cuprite Cu2O, (111) surface
functional: the study of adsorption in HSE06+D4 (starting from r²SCAN's structures)
adsorption energy of CO by HSE06+D4: -1.46 eV

La2MgMnO6 (R-3, rhombohedral), (10-14) surface
functional: the study of adsorption in HSE06+D4 (starting from r²SCAN's structures)
adsorption energy of CO by HSE06+D4: -0.94 eV

TiTaSbO6 (P-1, triclinic), (001) surface
functional: the study of adsorption in HSE06+D4 (starting from r²SCAN's structures)
adsorption energy of CO by HSE06+D4: -0.22 eV

BiSb3S6 (P21/m), (001) surface
functional: the study of adsorption in HSE06+D4 (starting from r²SCAN+rVV10's structures)
adsorption energy of CO by HSE06+D4: -0.26 eV

Mg2CdTe3 (Cc), (010) surface
functional: the study of adsorption in HSE06+D4 (starting from r²SCAN+rVV10's structures)
adsorption energy of CO by HSE06+D4: -0.52 eV

GeS2 (I-42d, tetragonal), (110) surface
functional: the study of adsorption in HSE06+D4 (starting from r²SCAN's structures)
adsorption energy of CO by HSE06+D4: -0.24 eV

AgIn2AsSe2 (Cc), (010) surface, slab: large
functional: the study of adsorption in HSE06+D4 (starting from r²SCAN's structures)
adsorption energy of CO by HSE06+D4: -0.36 eV

chalcopyrite MgSiP2, (110) surface, slab: large
functional: the study of adsorption in HSE06+D4 (starting from r²SCAN's structures)
adsorption energy of CO by HSE06+D4: -0.62 eV

Hg3BeTe4 (P-43m, cubic), (100) surface
functional: the study of adsorption in HSE06+D4 (starting from r²SCAN+rVV10's structures)
adsorption energy of CO by HSE06+D4: -0.17 eV

S4N2 (P42nm), (100) surface
functional: the study of adsorption in HSE06+D4 (starting from r²SCAN+rVV10's structures)
adsorption energy of CO by HSE06+D4: -0.13 eV

In2Ga3P3S3 (Cm, monoclinic), (010) surface, slab: large
functional: the study of adsorption in HSE06+D4 (starting from r²SCAN's structures)
adsorption energy of CO by HSE06+D4: -0.40 eV

CsUF6 (R-3, rhombohedral), (11-20) surface
functional: the study of adsorption in HSE06+D4 (starting from r²SCAN+rVV10's structures)
adsorption energy of CO by HSE06+D4: -0.18 eV

Ca5Al2Sb6 (Pbam, orthorhombic), (110) surface, slab: large
functional: the study of adsorption in HSE06+D4 (starting from r²SCAN's structures)
adsorption energy of CO by HSE06+D4: -1.07 eV

GeSi2Se6 (Ibam, orthorhombic), (110) surface, slab: large
functional: the study of adsorption in HSE06+D4 (starting from r²SCAN+rVV10's structures)
adsorption energy of CO by HSE06+D4: -0.16 eV

LiLa2Ni4Ge3 (P-4m2, tetragonal), (112) surface
functional: the study of adsorption in HSE06+D4 (starting from r²SCAN's structures)
adsorption energy of CO by HSE06+D4: -1.887 eV

ordered Sc0.125Ga0.875N (Cm, monoclinic), (001) surface
functional: the study of adsorption in HSE06+D4 (starting from r²SCAN's structures)
adsorption energy of CO by HSE06+D4: -1.35 eV

stannite Cu2CdGeSe4 (I-42m, tetragonal), (001) surface
functional: the study of adsorption in HSE06+D4 (starting from r²SCAN's structures)
adsorption energy of CO by HSE06+D4: -0.54 eV

La2ZrSe5 (Pnma, orthorhombic), (001) surface
functional: the study of adsorption in HSE06+D4 (starting from r²SCAN+rVV10's structures)
adsorption energy of CO by HSE06+D4: -0.64 eV

Ge8Se7S (P-1), (001) surface
functional: the study of adsorption in HSE06+D4 (starting from r²SCAN+rVV10's structures)
adsorption energy of CO by HSE06+D4: -0.15 eV

Ru2Pt (I4/mmm), (001) surface
functional: the study of adsorption in HSE06+D4 (starting from r²SCAN's structures)
adsorption energy of CO by HSE06+D4: -2.59 eV

Zr8C5 (R-3m, rhombohedral), (01-12) surface
functional: the study of adsorption in HSE06+D4 (starting from r²SCAN's structures)
adsorption energy of CO by HSE06+D4: -4.396 eV

Sr2ScCrAsO3 (P4/nmm, tetragonal), (001) surface
functional: the study of adsorption in HSE06+D4 (starting from r²SCAN's structures)
adsorption energy of CO by HSE06+D4: -0.77 eV

GeSiTe3 (P-31m), (0001) surface
functional: the study of adsorption in HSE06+D4 (starting from r²SCAN+rVV10's structures)
adsorption energy of CO by HSE06+D4: -0.14 eV

BiScSe3 (Pnma, orthorhombic), (001) surface, slab: large
functional: the study of adsorption in HSE06+D4 (starting from r²SCAN+rVV10's structures)
adsorption energy of CO by HSE06+D4: -0.21 eV

Zr2MoPd (P4/mmm), (001) surface
functional: the study of adsorption in HSE06+D4 (starting from r²SCAN's structures)
adsorption energy of CO by HSE06+D4: -3.43 eV

CdMnI4 (C2/m), (100) surface
functional: the study of adsorption in HSE06+D4 (starting from r²SCAN's structures)
adsorption energy of CO by HSE06+D4: -0.09 eV

ZrGeTe3 (Pnma, orthorhombic), (010) surface
functional: the study of adsorption in HSE06+D4 (starting from r²SCAN+rVV10's structures)
adsorption energy of CO by HSE06+D4: -0.79 eV

BiGeTe3 (R-3), (0001) surface, slab: large
functional: the study of adsorption in HSE06+D4 (starting from r²SCAN+rVV10's structures)
adsorption energy of CO by HSE06+D4: -0.11 eV

Al2Te2Se (Cc), (010) surface, slab: large
functional: the study of adsorption in HSE06+D4 (starting from r²SCAN+rVV10's structures)
adsorption energy of CO by HSE06+D4: -0.67 eV

NbMo (Cmmm, orthorhombic), (010) surface
functional: the study of adsorption in HSE06+D4 (starting from r²SCAN's structures)
adsorption energy of CO by HSE06+D4: -2.57 eV

Zr4Os2N (Fd-3m, cubic), (110) surface
functional: the study of adsorption in HSE06+D4 (starting from r²SCAN's structures)
remark: on one of two sides that nearly tie
adsorption energy of CO by HSE06+D4: -2.93 eV

ErBiTe3 (R3m, rhombohedral), (11-20) surface
functional: the study of adsorption in HSE06+D4 (starting from r²SCAN+rVV10's structures)
adsorption energy of CO by HSE06+D4: -0.75 eV